## Ti7CuAl6 (P2/m), Zr substituting for Ti (site 2 of 4), 1 in 14
HSE06 results
DOS near EF (about ±0.4 eV): 0.626 states/eV per atom

## La2Pd5Ge2 (lanthanum palladium germanide) (#123), neutral palladium antisite on the germanium site, 36-atom supercell
r²SCAN results
mean outward relaxation of the nearest neighbours around the defect: 0.001 Å
maximum host-atom displacement: 0.432 Å

## HfTiGe (I4/mmm)
optB88-vdW results
DOS near EF (about ±0.4 eV): 0.888 states/eV per atom

## eta2-AlCu, tin-for-copper substitution (site 3 of 3), substitution level 1/15
AM05 results
remark: doubtful: it includes the strain energy of another functional's geometry
substitution energy: 2.6 eV

## Cd2HgSSe2 (#36), (110) slab, thickness t = 12.8 Å
HSE06 results
EA: 4.4 eV

## SnGe4S2Te3 (#160), (11-20) slab, thickness t = 6.1 Å
HSE06 results
EA: 4.1 eV

## Fe-Co compound Fe8Co (#139), neutral missing iron atom (next to 8 Fe), 27-atom supercell
r²SCAN results
DOS near EF (about ±0.4 eV): 0.619 states/eV per atom
DOS spin polarization near EF: -55.91 %
total spin magnetic moment of the cell: 66.37 Bohr magnetons
highest spin magnetic moment among all atomic sites: 2.965 Bohr magnetons

## wurtz-kesterite Ag2ZnSiS4, arsenic-for-sulfur substitution (site 2 of 4), substitution level 1/16
r²SCAN results
total spin magnetic moment of the cell: 1 Bohr magnetons
highest spin magnetic moment among all atomic sites: 0.274 Bohr magnetons

## Os-Ru-Al compound OsRuAl4 (#26)
GGA-PBEsol results
cell volume per atom: 14 Å³ per atom

## diiridium trisulfide (Ir2S3) (#60), platinum-for-iridium substitution, substitution level 1/16
HSE06 results
calculated maximum gap around the Fermi energy: 1.184 eV
calculated electronic gap between occupied and empty levels: 0.000 eV

## ZrNb2MoN4 (zirconium niobium molybdenum nitride) (#156), (11-20) slab, thickness t = 4.5 Å
LDA results
work function φ: 3.6 eV

## Ca-Pt-Al compound CaPtAl (#57), (010) slab, thickness t = 3.8 Å
r²SCAN results
specific surface energy: 1.4 J/m^2

## Cs2Ag2TiS4 (cesium silver titanium sulfide) (#132), zirconium-for-titanium substitution, substitution level 1/4
SCAN+rVV10 results
remark: doubtful: it includes the strain energy of another functional's geometry
substitution energy: -0.4 eV

## BaPdP (barium palladium phosphide) (#187), neutral missing barium atom, 24-atom supercell
HSEsol results
remark: doubtful
DOS near EF (about ±0.4 eV): 0.546 states/eV per atom

## δ′-dititanium nitride, (101) slab, thickness t = 14.9 Å
HSE06 results
calculated bandgap: 0.0 eV

## Ni6GeTe2 (#107)
AM05 results
DOS near EF (about ±0.4 eV): 0.688 states/eV per atom

## Zr6InAl (Pm-3), Ge substituting for Al, 1 in 4
vdW-DF3-opt1 results
DOS near EF (about ±0.4 eV): 1.125 states/eV per atom

## V-Ir compound VIr3 (#221), (311) slab, thickness t = 5.7 Å
HSE06 results
DOS near EF (about ±0.2 eV): 0.776 states/eV per atom

## CsRbPuO2Br4 (#8)
r²SCAN results
remark: doubtful: it includes the strain energy of another functional's geometry
enthalpy of mixing ΔH_mix from the C2/m end members Cs2PuO2Br4 and Rb2PuO2Br4: -12.11 meV atom⁻¹

## La4Ni8AgAuSb6 (#121)
r²SCAN results
mass density: 8.673 g/cm^3
mean nearest-neighbor separation: 2.670 Å
length of lattice vector a: 6.278 Å
lattice constant c: 20.02 Å
average bond length from Au to its 4 closest atoms: 2.531 Å
average bond length from Ag to its 4 closest atoms: 2.550 Å

## Ru-Cu-Al compound Ru3CuAl6 (#38)
HSE06 results
remark: doubtful: it includes the strain energy of another functional's geometry
formation energy from the elements: -0.7 eV per atom

## Pt4Au5 (I4/mmm)
HSE06 results
DOS near EF (about ±0.2 eV): 0.499 states/eV per atom

## YHBrI (#186), 2D sheet, 2L
HISS results
calculated bandgap: 4.6 eV

## Ti-Nb-Zn compound Ti2NbZn3 (#123), (110) slab, thickness t = 7.9 Å
MS0 results
work function φ: 4.0 eV